Calculated properties

compound & symmetry & case & theory & average volume per atom [Å³/atom] \\
\hline
Sc5SiTe4 & I4/m & under biaxial strain of +4.5% in the (001) plane & PET-OMAD-S (machine-learned potential) & 25.4 \\
Pt6ZnSb & P4/mmm & under biaxial strain of +1.2% in the (001) plane & DFT (PBEsol) & 15.5 \\
ordered WSe0.5Te1.5 & Pm & under biaxial strain of +1.5% in the (001) plane & rev-vdW-DF2 & 25.6 \\
VMoBr6 & R-3 & - & HSE06 hybrid DFT & 26.6 \\